r2SCAN with spin–orbit coupling gives Bi2Pb2Se5 (space group P-3m1, No. 164) (remark: The undoped crystal's own electrons and holes change the coefficient by 10 μV/K or more up to 10¹⁸ per cm³ at 300 K, up to 10¹⁹ at 600 K and up to 10²⁰ at 900 K, and the second set's often at heavier doping and lower temperature too. Those values hang on the gap, and on giving electrons and holes the same relaxation time. r2SCAN usually makes a gap too narrow. HSE06 gives these bands a gap of 0.30 eV) a Seebeck tensor component Saa at 600 K without doping of -17 μV K⁻¹, a Seebeck tensor component Saa at 900 K without doping of 9 μV K⁻¹ and an intrinsic Seebeck coefficient along the c axis at 300 K of 6 μV K⁻¹.
r2SCAN predicts that AgMgSr4 (space group P2_1/m, No. 11) has a net magnetic moment μ of 0.04 μB per atom.
r2SCAN predicts that La2Pd4AuSi3 (space group P-4m2) has a size of the Au NMR quadrupolar coupling CQ of 227 MHz and a frequency of the uppermost Au NQR line of 114 MHz.
r2SCAN+rVV10 gives the interface between Sb (0001) and K-terminated KMgF3 (001) an interface distance d_int of 3.44 Å.
r2SCAN0 gives alpha-sodium metavanadate (space group C2/c, No. 15) a formation energy of -2.50 eV per atom. Experiment gives it a formation enthalpy of -1191.6 kJ/mol (monoclinic, 298 K).
r2SCAN+rVV10 with HSE06 band edges gives P4/nmm BiOCl(001) on Cmc21 Ca3Ti2O7(100) (remark: this method missed its lab check) a conduction-band edge of BiOCl above that of Ca3Ti2O7 of -3.45 eV.
r2SCAN gives IrLaGeN (space group P4/nmm, No. 129) a main component Vzz of the EFG tensor at Ir of 11.9 ×10²¹ V/m² and an Ir-site field-gradient asymmetry parameter of 0.00.
r2SCAN with spin–orbit coupling gives Fe2SrBa2O6 (space group I4/mmm, No. 139) a magnetic anisotropy energy density of -0.25 MJ/m³ and an E_MCA of -0.13 meV per magnetic atom.
r2SCAN gives IrNd2LiO6 (space group P2_1/c, No. 14) a size of the Ir NMR quadrupolar coupling CQ of 480 MHz and a frequency of the uppermost Ir NQR line of 242 MHz.
HSE06 with spin–orbit coupling predicts that holes in LaTiSbO6 (space group P312) (remark: The holes are so heavy that they may hop rather than move in bands, which the calculation assumes) has a Seebeck coefficient S at T = 300 K and doping concentration 1e+18 cm⁻³ of 800 μV K⁻¹, a Seebeck coefficient S at T = 300 K and doping concentration 1e+19 cm⁻³ of 602 μV K⁻¹, a Seebeck coefficient S at T = 300 K and doping concentration 1e+20 cm⁻³ of 404 μV K⁻¹ and a Seebeck coefficient S at T = 300 K and doping concentration 1e+21 cm⁻³ of 210 μV K⁻¹.
r2SCAN with HSE06 band edges predicts that Ti substituting for Nb (Ti_Nb) in Nb2Sr4O9 (space group P6_3/m, No. 176) (in the growth that favours it most) (remark: further charges may be stable) has a midgap formation energy of 0.41 eV.
r2SCAN with HSE06 band edges predicts that C substituting for O (C_O) in orthorhombic scandium molybdate (site 8d at 0.17 0.36 0.2) (remark: further charges may be stable) has a (4+/3+) charge transition level above the VBM of 1.51 eV, a (4+/3+) charge transition level below the CBM of 3.63 eV, a (3+/2+) charge transition level above the VBM of 2.12 eV and a (3+/2+) charge transition level below the CBM of 3.02 eV.